DFT results

rhombohedral TeSO₆ (R3̄), at 3 GPa; LDA; average volume per atom: 9.0 A^3/atom
orthorhombic Mg₂Na₂SiSe (Pmm2); SevenNet-l3i5 (machine-learned potential); average volume per atom: 27.1 A^3/atom
TaW2N3 (P-6m2), +2% biaxial strain in the (0001) plane, other dimensions held; PBE; nearest-neighbor distance averaged over all atoms: 2.232 Å; shortest bond length from Ta to its first coordination sphere: 2.252 Å; maximum first-shell Ta–neighbour separation r_max: 2.252 Å
orthorhombic Cd₅ZnP₂BiAs (Amm2), under biaxial strain of -1.5% in the (001) plane; PBEsol; calculated VBM–CBM gap: 0.00 eV